Cu-doped Σ3 (112)[1-10] symmetric tilt grain boundary in bcc Ta, most open Ta substitutional site, solute coverage 1/0.80 nm⁻² by r2SCAN (remark: this method missed its lab check) -> segregation energy from a substitutional site in bulk Ta (negative if bound) -0.04 eV